When monoclinic Pt2Rh6WZn (space group C2/m) is calculated with DFT (r2SCAN), the bulk elastic modulus is 262 GPa.